crystal & space group & system & method & remark & result \\
\hline
rubidium hexabromotitanate(IV) & Fm-3m & - & DFT (PBEsol) & - & mean high-frequency relative permittivity 4.331; static refractive index n(0) averaged over directions 2.081; optical anisotropy Δn (ne − no) 0.000 \\
Bi2S2Se & Immm & - & DFT (r2SCAN) & doubtful & mean high-frequency relative permittivity 14.05; static refractive index n(0) averaged over directions 3.748 \\
SrGaAlTe4 & P4/nbm & - & DFT (r2SCAN) & doubtful & mean high-frequency relative permittivity 7.293; static refractive index n(0) averaged over directions 2.701 \\
SrHN & I4mm & - & PBEsol+D3(BJ) & - & mean high-frequency relative permittivity 4.663; static refractive index n(0) averaged over directions 2.159; optical anisotropy Δn (ne − no) -0.114 \\
KAuSe2O8 & P-1 & same cell size and shape as RbAuSe2O8 & r2SCAN+D3(BJ)-ATM & - & mean high-frequency relative permittivity 3.161; static refractive index n(0) averaged over directions 1.778 \\
Sc2TaAsO8 & Cmmm & - & N12 & - & mean high-frequency relative permittivity 5.125; static refractive index n(0) averaged over directions 2.264 \\
BaCdPt2O6 & Amm2 & - & DFT (LDA) & doubtful & mean high-frequency relative permittivity 9.798; static refractive index n(0) averaged over directions 3.130 \\
RbKS5 & Cm & under an applied pressure of 4.5 GPa & DFT (PBEsol) & doubtful & mean high-frequency relative permittivity 5.764; static refractive index n(0) averaged over directions 2.401 \\